Crystal; Symmetry; System; Theory; Remark; Result
α-cristobalite SiO2(101) surface with 4.9 single silanol groups per nm²; -; "band of the bend of OH bonded to Si (mixed with the Si-O stretch of OH bonded to Si; motion of the slab's own bonds; 5 modes per cell) at the reacting site after the step O-MoOCl3* + NH3 → O-MoOCl2(NH2)* + HCl (earlier: MoOCl4 binds at O-H and loses Cl as HCl), simulation cell of 1.6 nm²"; r2SCAN+rVV10; "not checked against measurements; the product may have lower forms"; IR intensity per cell with the field normal to the surface 85 km/mol
cubic BN (F-43m) with Si on 3.12% of the B sites (2.7×10²¹ cm⁻³); -; periodic array of neutral dopants, at the undoped r2SCAN lattice, no spin-orbit coupling; HSE06 on r2SCAN geometries; not checked against measurements; EF − EC (undoped host with the same number of electrons in jellium) 0.790 eV
2H-aluminium nitride; -; complex formed by an O dopant on a N site and a Ca dopant on an Al site (O_N–Ca_Al), charge +1, spin 1/2, about C1 symmetry, nucleus: Ca with 4 N at 2.16 to 2.86 Å and 1 O at 2.20 Å, part of the defect, 2.22 Å from the atom with the most spin; HSE06; the isotropic part lacks core polarization; "isotropic ⁴³Ca hyperfine coupling a -24.5 MHz; anisotropic ⁴³Ca hyperfine constant b (A∥ = a + 2b) -7.26 MHz"
aqueous Si-O scission with HF as the etching species (SiF3-OSiH3 cluster for SiO2); -; no further explicit waters, etchant at 1 mol/L, associative path; ωB97M-V/SMD//B3LYP-D4; this method missed its lab check; "relative electronic energy of the pre-reactive complex (separated reactants set to zero) -13.7 kJ/mol; electronic energy of the first transition state (Si–F bond formation with hydrogen transfer) with respect to the isolated reactants 69.1 kJ/mol; electronic energy change on forming the intermediate adduct from the isolated reactants -28.5 kJ/mol; ΔEel(separated reactants → product complex) -14.2 kJ/mol"
bare rutile GeO2(110); -; ordered monolayer of the phosphonic acid C6H7O3P (R-PO(OH)2 → RPO3H* + H*, R = phenyl, H* on a surface anion); BEEF-vdW on rev-vdW-DF2 geometries; "not checked against measurements; sensitive to the slab's thickness; a small difference, which magnifies errors; at one density or more, not every molecule is bonded to the surface; at one density or more, protons moved, so the layer isn't quite the equation's product; at one density or more, a proton has passed between the heads, so the equation gives their average form"; reaction energy ΔEr per molecule inserted into the monolayer (from 3.74 to 4.20 molecules/nm², negative if downhill) -0.2 eV
Si2N2O with an amorphous structure; -; reaction Si-N + H2S → Si-SH + H-N of one molecule with one Si-N bond, for a single 1.72 Å bond selected for its low transition-state energy, attacked Si coordinated by 1 O and 3 N, leaving N by 3 Si at 87° and 122° to that bond; PBE0-D3(BJ) on r2SCAN+rVV10 geometries; "barely checked against measurements; a learned potential made the glass; probably about 0.2 eV too low, to judge by coupled cluster on molecules; the attacked bond doesn't fully break"; "saddle-point energy (isolated molecule + pristine glass taken as zero) 1.01 eV; reaction barrier measured from the molecule's most stable state beside the bond 0.89 eV"
HCl at Ni-terminated Ni2Si(100) (δ phase, b < a < c axis convention) precovered by 3.8 SiCl per nm²; -; A = 1.05 nm²; optB88-vdW//rev-vdW-DF2; the same calculation in rev-vdW-DF2 missed its lab check on clean surfaces; chemisorption or physisorption energy (negative if bound) -0.73 eV
the gas-phase dissociative electron attachment e⁻ + Te(tBu)Cl → Te(tBu) + Cl⁻; -; -; ωB97M-V//ωB97X-D3(BJ); not checked against measurements; thermochemical onset at 0 K -0.86 eV
amorphous Ga-Zn-O with Ga:Zn = 1:1; -; "Ga atom (with a share of the trapped electrons; neighbours O at 1.90, 1.91 and 1.91 Å; nearest metal Ga at 2.54 Å; 1.88 Å from the defect) at an O vacancy (charge 0; the missing O was bonded to 3 Ga; nearest metals Ga at 1.5 Å, Ga at 1.9 Å, Ga at 2.1 Å, Zn at 3.2 Å and Zn at 3.6 Å)"; LAK ΔSCF on r2SCAN geometries; "not checked against measurements; a learned potential made the glass; includes a lasting rearrangement of the glass"; Ga 2p chemical shift in binding energy, referenced to the average of all Ga sites in the defect-free film -0.47 eV
isolated slab with 6 metal-atom layers built from bulk P21/c ZrO2 in the (001) orientation; -; 2×1 cell, bare faces, 2 dysprosium in place of zirconium and 1 oxygen vacancy per 54 Å² cell, dopants in the first cation layer from the surface; r2SCAN on r2SCAN+rVV10 geometries; "the same calculation in r2SCAN+rVV10 missed its lab check; includes the doped film's leaving its phase with the dopants in the middle"; ΔE_seg(Dy) relative to the middle of the film, < 0 if favorable -0.201 eV per Dy
Al(MeCp) adsorbed on Al-terminated D023-ZrAl3(110); -; -; detailed balance with unit sticking on r2SCAN+rVV10//rev-vdW-DF2; the same calculation in rev-vdW-DF2 missed its lab check on binding energies; "log10 of the rate constant for desorption in s⁻¹ at 200 °C -5.8; log10 of the rate constant for desorption in s⁻¹ at 300 °C -1.9; log10 of the rate constant for desorption in s⁻¹ at 400 °C 0.9"
lone W adatom on two epitaxial Cu monolayers strained to the in-plane lattice of the underlying Ru(0001); -; -; r2SCAN+rVV10; "this method missed its lab check on metal adatoms; functionals disagree on its spin; the added element's arrangement is assumed; one such structure, met by chance"; Ead from the free atom, after surface incorporation or rearrangement -4.954 eV
near-interface O vacancy in HfO2/Ge(001); -; interface 2 (bottom Ge(001) face against a-HfO2), d = 3.5 Å into the HfO2, site bonded to 3 Hf atoms; HSE06; "one site in one model; the defect moves or rebonds away from this site"; "net spin magnetic moment in charge state 0 0.00 μ_B; d_min(Hf–Hf) across the vacancy, q = 0 3.37 angstrom"
polar orthorhombic (Pca21) Hf0.75Zr0.25O2 with Sc on 6.25% of the cation sites and compensating vacancies on 1.56% of the O sites; -; stress-free, one quasi-random Hf23Zr7Sc2O63 cell, uniform polarization reversal with the polar and spacer layers swapping roles; r2SCAN+rVV10; "this method missed its lab check; another path to the same state is lower; real films switch at far lower fields"; "Ec (intrinsic, max. path slope, forward) 18.1 MV/cm; Ec,int from the path's maximum slope, backward direction 16.4 MV/cm"
wurtzite CdSe; P63mc; vanadium (V, which isn't a vacancy) on Cd's site, with the pure elements as reservoirs; r2SCAN+rVV10 with HSE06 band edges; not checked against measurements; "defect formation energy at mid-gap -0.12 eV; most stable charge state with the Fermi level at midgap 1 e"
β-Si3N4(0001) with 6.0 NH2 and 6.0 NH per nm²; -; band of the N-H stretch of hydrogen-bonded NH bonded to two B and Si (one mode per cell) at the reacting site after the step N-H* + B2H6 → N-B2H5* + H2, 1.5 nm² cell; PBEsol; the product may have lower forms; average length of the stretching bonds 1.053 angstrom